Calculated properties

* Co(tmeda)Cl adsorbed on Co/Si-terminated CoSi(100) precovered with 16.6 Si per nm², 1.56 nm² cell, tmeda: tetramethylethylenediamine: rev-vdW-DF2 (remark: an adsorbed state may be short-lived) shortest bond from adsorbate Co to surface Si 2.20 Å, shortest bond from adsorbate Cl to surface Si 2.33 Å, longest Co-N bond length within the adsorbate 2.21 Å, C-N bond length within the adsorbate 1.48 Å, C-C bond length within the adsorbate 1.51 Å, Co-Cl bond length within the adsorbate 2.58 Å
* CoCl adsorbed on the Si-terminated CoSi₂(111) surface pre-covered by 8.1 Cl nm⁻², 1.12 nm² of surface per periodic cell: rev-vdW-DF2 (remark: the layer rearranges into a higher form than its reference, and a lower one may exist) shortest bond from adsorbate Co to surface Si 2.26 Å, shortest bond from adsorbate Co to surface Co 2.65 Å, Co-Cl bond length within the adsorbate 2.09 Å